Computed values

crystal  case  theory  remark  ⁶⁷Zn quadrupolar coupling constant C_Q [MHz]
amorphous InGaZnO4  Zn atom (bonded to 4 O; 3.74 Å from the defect) at an O vacancy holding one H (charge +1; as H on metal; the missing O was bonded to 1 In, 1 Ga and 1 Zn; nearest metals Ga at 1.8 Å, Zn at 2.1 Å, In at 2.4 Å, Zn at 3.0 Å and Ga at 3.5 Å)  HSE06 on r²SCAN geometries  such values missed their lab check; a learned potential made the glass; includes a lasting rearrangement of the glass  -16.6